DFT results

When single C adsorbate per surface cell on the (110) surface of Os2Al3-type Ru2Al3 (155 Å² surface cell) is calculated with LAK + Boltzmann transport (remark: the same calculation in r2SCAN missed its lab check on pure metals), the diffuseness 1 - p of electron scattering (share of drift momentum lost, 0 if specular) is 0.494, the added resistivity times thickness per surface of a thick film (averaged over current directions) is 25.36 μΩ cm nm, the added resistivity times thickness per surface of a thick film (current along [1-10]) is 18.62 μΩ cm nm, the added resistivity times thickness per surface of a thick film (current along [001]) is 32.14 μΩ cm nm, the diffuse-scattering cross-section per defect is 13.5 Å² and the rise in resistivity times thickness over the clean surface's, scaled to one defect per nm² is 6.94 μΩ cm nm.
We ran r2SCAN + Boltzmann transport on Si-terminated MnP-type NiSi(001) with one adsorbed O atom per cell (cut with its top layer 0.59 Å above the next (Ni) layer, 103 Å² surface cell) (remark: this method missed its lab check on pure metals; the bare face reconstructs in this cell; includes a change of the whole surface's reconstruction) and found that its diffuseness 1 - p of electron scattering (share of drift momentum lost, 0 if specular) is 0.719, its added resistivity times thickness per surface of a thick film (averaged over current directions) is 12.71 μΩ cm nm, its added resistivity times thickness per surface of a thick film (current along [010]) is 17.70 μΩ cm nm, its added resistivity times thickness per surface of a thick film (current along [100]) is 7.77 μΩ cm nm, its diffuse-scattering cross-section per defect is 30.1 Å² and its rise in resistivity times thickness over the clean surface's, scaled to one defect per nm² is 5.32 μΩ cm nm.
We ran r2SCAN + Boltzmann transport on hcp Ru (11-20) facet carrying one Si adatom per cell (80 Å² surface cell) (remark: this method missed its lab check) and found that its diffuseness 1 - p of electron scattering (share of drift momentum lost, 0 if specular) is 0.748, its added resistivity times thickness per surface of a thick film (averaged over current directions) is 5.76 μΩ cm nm, its added resistivity times thickness per surface of a thick film (current along [0001]) is 2.93 μΩ cm nm, its added resistivity times thickness per surface of a thick film (current along [1-100]) is 8.59 μΩ cm nm, its diffuse-scattering cross-section per defect is 9.6 Å² and its rise in resistivity times thickness over the clean surface's, scaled to one defect per nm² is 0.74 μΩ cm nm.
We ran r2SCAN + Boltzmann transport on Ir-terminated IrAl(100) surface, CsCl structure type, atomically flat and clean (primitive surface cell) (remark: this method missed its lab check on pure metals) and found that its diffuseness 1 - p of electron scattering (share of drift momentum lost, 0 if specular) is 0.006, its added resistivity times thickness per surface of a thick film is 0.33 μΩ cm nm, its diffuseness 1 - p of electron scattering (share of drift momentum lost, 0 if specular) (before relaxation) is 0.003 and its added resistivity times thickness per surface of a thick film (if it were fully diffuse) is 50.28 μΩ cm nm.